Crystal; Symmetry; System; Method; Remark; Result
wurtzite InAs; P6₃mc; point defect Ti_In, on 1 of 18 sublattice sites; DFT-HSE06; doubtful; "net spin magnetisation per cell 1 Bohr magnetons; max. atomic spin moment ms 0.029 Bohr magnetons"
TiRu2Si; Fm-3m; (110) surface, 6.3 Å film; DFT-r2SCAN; -; "average nearest-neighbour interatomic distance 2.524 Å; film thickness measured between the outermost atomic centers 4.296 Å; minimum distance between any two atoms 2.472 Å"
MgAuCu₂; I4/mmm; -; r2SCAN-L; -; average DOS within approximately ±0.4 eV of the Fermi level 0.295 states/eV per atom
Ti₃Pd₇; C2/m; -; DFT-r2SCAN; -; minimum distance between any two atoms 2.658 Å
Mg2Zn2Al; -; (100) film, about 13 Å thick (on the ordered crystal's own axes); HISS; -; average DOS within approximately ±0.2 eV of the Fermi level 0.362 states/eV per atom
α-ZrSi; Pnma; (110) surface, 5.0 Å film; DFT (LDA); doubtful: it includes the strain energy of another functional's geometry; surface formation energy 2.18 J m-2
Ti₃Nb₂Ru₅; P4/mmm; (110) surface plane, film thickness 8.7 Å; DFT-PBEsol; -; surface formation energy 2.57 J m-2
LaGaSe₂; Pmn2₁; neutral point defect V_Ga, 32-atom supercell, referenced to the pure elements; r2SCAN+D3(BJ); -; defect formation energy 1.05 eV